According to r²SCAN+rVV10, 1T-NiTe2 has a density of states within about 0.2 eV of the Fermi level of 0.506 states/eV per atom and a mean Fermi velocity of 5.868 10⁵ m/s.
According to DFT (PBEsol), tetragonal BaZrGa6 (space group P4/mmm) has a density of states within about 0.2 eV of the Fermi level of 0.476 states/eV per atom.
According to PW91, tetragonal ZrTiN2 (space group P4/mmm) (ε_biax = +1.2% in the (001) plane) has a density of states within about 0.2 eV of the Fermi level of 0.437 states/eV per atom and a mean Fermi velocity of 7.035 10⁵ m/s.
According to TPSS, P (space group Cmce) has a density of states within about 0.2 eV of the Fermi level of 0.035 states/eV per atom.